compound  space group  system  method  mean atomic volume [Å3/atom]
Ag3AuCu2Sn2  No. 6  +1.5% biaxial strain in the (010) plane  DFT-PBEsol  17.1